Simulation summary

We ran GGA-PBEsol on Pt2Sn (I4/mmm, tetragonal) and found that its mean atomic volume is 19.0 Å^3/atom.
In the lab, La2O3 (C-form, Ia-3) shows an optical gap of 5.6 eV (film, onset of strong absorption, UV absorption edge). We ran HSE06 on La2O3 (R-3, rhombohedral) and found that its theoretical lowest direct band-gap energy E_dir is 5.196 eV.
When ZrNbW2N2 (Amm2, orthorhombic) is calculated with MACE-MPA-0 (machine-learned potential), the mean atomic volume is 13.7 Å^3/atom.
When V3CrB2 (Fmm2) is calculated with RPA@r²SCAN, the formation energy from the elements is -0.52 eV per atom.
We ran HSE06 on In2Al3P2Sb3 (R3m, rhombohedral) (P = 2 GPa) and found that its mean atomic volume is 26.9 Å^3/atom.
When RbCdSbBr3Cl3 (P1, triclinic) is calculated with r²SCAN, the mean Br–neighbor distance (2 nearest neighbors) is 2.803 Å.
When Mg2CdZn3O6 (P3m1) is calculated with LDA, the mean atomic volume is 9.7 Å^3/atom.
We ran HISS on InGa3TlSb5 (R3m, rhombohedral) and found that its theoretical band gap is 0.00 eV.